We ran ωB97X-D3(BJ) on the first-order saddle point on the gas-phase ligand-exchange pathway from IrCl(CO)₃ + SiH₂I₂ to IrI(CO)₃ + SiH₂ClI (on the singlet potential energy surface) and found that its breaking Ir–Cl bond length is 2.61 Å, its Mayer bond order of the scissile iridium–chlorine bond is 0.28, its breaking Si–I bond length is 2.67 Å, its Mayer bond order of the scissile silicon–iodine bond is 0.70, its forming Ir–I bond length is 2.66 Å and its Mayer bond order of the forming Ir-I bond is 0.56.